Simulation summary

AlInPAs (#25) (-1.5% biaxial strain in the (001) plane) was studied in r2SCAN+D4, where its harmonic average of the effective mass of holes over crystal directions equals 0.233 mₑ, its total energy per atom referenced to zero strain equals 3.763 meV atom⁻¹ and its half-trace of the in-plane stress tensor (compression negative) equals -1.694 GPa.
TiSiC2 (P3m1) (+1.5% uniaxial strain along [11-20]) was studied in PBEsol, where its harmonic average of the effective mass of holes over crystal directions equals 0.326 mₑ, its Hill-averaged shear modulus GH equals 77.27 GPa, its E_Hill equals 201.7 GPa, its total energy per atom referenced to zero strain equals 1.841 meV atom⁻¹ and its uniaxial stress (+ tensile, − compressive) equals 3.437 GPa.
Within PBEsol, PbTiO3 (lead titanium oxide) (#99) (at 8 GPa) is found to have a harmonic average of the effective mass of holes over crystal directions of 0.412 mₑ, a Hill-averaged shear modulus GH of 80.64 GPa, an E_Hill of 210.8 GPa, an elastic stiffness c11 of 350.6 GPa and an elastic stiffness c12 of 142.7 GPa. In the lab, PbTiO3 (P4mm) at ambient pressure shows a Young's modulus of 81 GPa (298 K) and a C12 of 101 GPa (single crystal, Brillouin scattering). In the lab, PbTiO3 (tetragonal, P4mm) at ambient pressure shows a C11 of 237 GPa.
Within optB88-vdW, Sc2InN3 (scandium indium nitride) (#164) is found to have a harmonic average of the effective mass of holes over crystal directions of 0.422 mₑ.
BN (F-43m) (-3% biaxial strain in the (110) plane, other dimensions held) was studied in WC, where its harmonic average of the effective mass of holes over crystal directions equals 0.524 mₑ, its total energy per atom referenced to zero strain equals 37.69 meV atom⁻¹ and its half-trace of the in-plane stress tensor (compression negative) equals -35.95 GPa.
ZnSe (zinc selenide) (at 1 GPa) was studied in PBE+D3(BJ), where its harmonic average of the effective mass of holes over crystal directions equals 0.231 mₑ. Experiment gives ZnSe (zincblende, F-43m) at ambient pressure a hole mass of 0.6 m_e (300 K).
K3BrO (#221) was studied in PBEsol, where its harmonic average of the effective mass of holes over crystal directions equals 1.166 mₑ.
Within LDA, ScIn2AlN4 (scandium indium aluminum nitride) (#65) (remark: doubtful) is found to have a harmonic average of the effective mass of holes over crystal directions of 0.572 mₑ.
Within optB88-vdW, CaCl2 (calcium chloride) (#225) is found to have a harmonic average of the effective mass of holes over crystal directions of 0.937 mₑ.
Na2O (sodium oxide) (#225) was studied in LAK (remark: doubtful), where its harmonic average of the effective mass of holes over crystal directions equals 5.651 mₑ.
Within PBEsol, cubic Li3Sb (-0.8% uniaxial strain along [110]) is found to have a harmonic average of the effective mass of holes over crystal directions of 0.278 mₑ, a Hill-averaged shear modulus GH of 28.18 GPa, an E_Hill of 66.42 GPa, a total energy per atom referenced to zero strain of 0.239 meV atom⁻¹ and a uniaxial stress (+ tensile, − compressive) of -0.520 GPa.
rhombohedral GeTe (+1% biaxial strain in the (0001) plane) was studied in revPBE, where its harmonic average of the effective mass of holes over crystal directions equals 0.234 mₑ. Experiment gives GeTe (R3m) a hole mass of 0.3 m_e (2e+20 carriers per cm³, density-of-states).
Within PBEsol, In2AlPAs2 (I-4m2) is found to have a harmonic average of the effective mass of holes over crystal directions of 0.109 mₑ, a Hill-averaged shear modulus GH of 32.46 GPa, an E_Hill of 83.41 GPa, an elastic stiffness c11 of 115.1 GPa and an elastic stiffness c12 of 28.94 GPa.
rutile SnO2 (#136) (at 12 GPa) was studied in LDA, where its harmonic average of the effective mass of holes over crystal directions equals 1.317 mₑ.
Within mBJ, BAl2P2As (#119) is found to have a harmonic average of the effective mass of holes over crystal directions of 0.350 mₑ.
AlBAs2 (P-4m2) (-1% biaxial strain in the (001) plane) was studied in WC, where its harmonic average of the effective mass of holes over crystal directions equals 0.218 mₑ.